GGA-PBE gives WMoN2 (P3m1, trigonal) (+3% biaxial strain in the (10-10) plane) (remark: doubtful: the k-mesh, or the interpolation on it, may be too coarse) an average Fermi velocity of 3.590 10⁵ m/s. HSE06@PBE gives Mg2GeO4 (P-3m1) a theoretical E_g (direct) of 5.411 eV. As measured, Mg2GeO4 (spinel, Fd-3m) has an optical gap of 5.1 eV (film, spectroscopic ellipsometry). HSE predicts that a nanosheet of HfSe2 has a theoretical bandgap of 1.2 eV. GGA-PBE predicts that Pb4SnSeTe4 (Imm2) has a reciprocal of the direction-averaged inverse hole effective mass of 0.109 mₑ. GGA-PBEsol gives ErNbC2 (R-3m, rhombohedral) a unit-cell parameter a of 3.239 Å, a cell length c of 16.44 Å, a volumetric mass density of 9.477 g/cm3 and an average nearest-neighbour interatomic distance of 2.280 Å. PBE+U gives Mn3Sn3GeO8 (P1) a largest atomic spin magnetic moment of 4.570 Bohr magnetons. PET-OMat-S (machine-learned potential) predicts that PtCu3Al8 (C222) has an enthalpy of formation of -0.3 eV/atom. r²SCAN predicts that Zn3PbTe4 (P63mc, hexagonal) has a reciprocal of the direction-averaged inverse hole effective mass of 0.577 mₑ.